Simulation summary

DD-RSH-CAM + a hydrogenic model with r2SCAN's band mass gives C on Ga's site in beta-Ga2O3 in C2/m (on the 4i site with 4 O neighbours at a mean 1.85 Å) (remark: the host's gap may be too wide; this method missed its lab check) a (+1/0) defect level above the top of the valence band of 5.72 eV and a donor ionization energy (+1/0) of 0.03 eV. PBEsol + a Boltzmann size-effect model predicts that D022 Al3Nb in No. 139 (Al3Ti-type (D0_22), no grain boundaries, completely diffuse surface scattering, orientation average) (remark: not checked against measurements; its bulk resistivity comes from a calculation that missed its lab check) has a square-wire resistivity at 295 K and 5 nm linewidth of 176 μΩ cm, a square-wire resistivity at 295 K and 10 nm linewidth of 102 μΩ cm, a square-wire resistivity at 295 K and 20 nm linewidth of 62.9 μΩ cm and a square-wire resistivity at 295 K and 50 nm linewidth of 38.4 μΩ cm.